We ran DFT (PBEsol) on Si at the Σ5 (310)[001] symmetric tilt grain boundary in bcc W (1.26 solute atoms per nm²) (remark: the same calculation in r2SCAN missed its lab check) and found that its min. E_seg, E(most stable segregation site) − E(most stable site in bulk W) is -0.95 eV.